DFT results

Compound	Space group	Functional	Enthalpy of formation [eV atom⁻¹]
ordered Sn₀.₁₂₅Si₀.₃₇₅Ge₀.₅	#38	SevenNet-0 (machine-learned potential)	0.0
Ga₄Al₂P₃N₃	#6	PET-OMat-S (machine-learned potential)	-0.4